According to r2SCAN on HSE06 geometries, a Cr-on-Si substitution (Cr_Si) in β-Si3N4 (P6_3/m) (charge +1, spin 1/2, about Cs symmetry, nucleus: Cr with 4 N at 1.77 to 1.79 Å, part of the defect and with the most spin) (remark: not checked against measurements) has a quadrupole coupling eQVzz/h of ⁵³Cr of 17.2 MHz.